Simulation summary

r2SCAN+rVV10 gives β-pyrochlore CsOs2O6 a shear modulus of elasticity of 89 GPa and a modulus of elasticity of 222 GPa. r2SCAN gives hexagonal Sr3Al5 (P6_3/mmc) a shear modulus of elasticity of 30 GPa and a modulus of elasticity of 74 GPa. In the lab, Sb (R-3m) shows a shear modulus of 20.6 GPa and a Young's modulus of 77.759 GPa. r2SCAN predicts that gray antimony (Sb) has a shear modulus of elasticity of 24.3 GPa and a modulus of elasticity of 58.8 GPa. r2SCAN predicts that SrFe2O6 (P-31m) has a shear modulus of elasticity of 52 GPa and a modulus of elasticity of 135 GPa. r2SCAN+rVV10 predicts that ZrPtAl (P-62m) has a shear modulus of elasticity of 56 GPa and a modulus of elasticity of 152 GPa. r2SCAN gives ZrTe4 (P4/mcc) a shear modulus of elasticity of 23 GPa and a modulus of elasticity of 55 GPa. r2SCAN gives cubic Nd3BiO6 (Ia-3) a shear modulus of elasticity of 48 GPa and a modulus of elasticity of 129 GPa. r2SCAN+rVV10 gives monoclinic tin niobate (C2/c) a shear modulus of elasticity of 61 GPa and a modulus of elasticity of 156 GPa. r2SCAN+D4 gives monoclinic GeMo7S16 (Cm) a shear modulus of elasticity of 33 GPa and a modulus of elasticity of 82 GPa. r2SCAN gives orthorhombic Zr3OsO (Cmcm) a shear modulus of elasticity of 81 GPa and a modulus of elasticity of 210 GPa. r2SCAN gives KInO2 (R-3m) a shear modulus of elasticity of 55 GPa and a modulus of elasticity of 139 GPa. r2SCAN+U gives trigonal BiGa8V7O24 (P-3m1) a shear modulus of elasticity of 82 GPa and a modulus of elasticity of 218 GPa. r2SCAN predicts that trigonal BaAlSiH (P3m1) has a shear modulus of elasticity of 42 GPa and a modulus of elasticity of 99 GPa. r2SCAN predicts that tetragonal V4SiSb2 (I4/mcm) has a shear modulus of elasticity of 78 GPa and a modulus of elasticity of 181 GPa. r2SCAN gives orthorhombic Sc3Bi2S (Immm) a shear modulus of elasticity of 43 GPa and a modulus of elasticity of 107 GPa. r2SCAN predicts that CdZr(AsO4)2 (C2/m) has a shear modulus of elasticity of 37 GPa and a modulus of elasticity of 93 GPa. PBEsol gives triclinic Ag40Au15Al (P1) a shear modulus of elasticity of 36 GPa and a modulus of elasticity of 99 GPa. r2SCAN+U gives tetragonal Gd2Mo2O7 (I4_1/a) a shear modulus of elasticity of 89 GPa and a modulus of elasticity of 233 GPa. r2SCAN predicts that monoclinic Zr2Ta3Ge4 (P2_1/c) has a shear modulus of elasticity of 101 GPa and a modulus of elasticity of 253 GPa. PBEsol predicts that monoclinic Nb2Cr2C3 (C2/m) has a shear modulus of elasticity of 164 GPa and a modulus of elasticity of 406 GPa. r2SCAN predicts that tetragonal TiTaSi (I4/mmm) has a shear modulus of elasticity of 93 GPa and a modulus of elasticity of 239 GPa. r2SCAN predicts that LiAsSe2 (Cc) has a shear modulus of elasticity of 15 GPa and a modulus of elasticity of 38 GPa. r2SCAN+U gives triclinic cupric tungstate (P-1) a shear modulus of elasticity of 58 GPa and a modulus of elasticity of 151 GPa. r2SCAN gives Nb4Au (Fmmm) a shear modulus of elasticity of 43 GPa and a modulus of elasticity of 119 GPa.